[HSE06@PBE] Zr3Cl4F2, sheet, -0.75% uniaxial strain in its plane, at right angles to a shortest lattice vector: ionization potential = 4.14 eV
[PBEsol] Cd3MnTe4 (Pmm2), +3% biaxial strain in the (001) plane: CBM effective mass = 0.12 m_e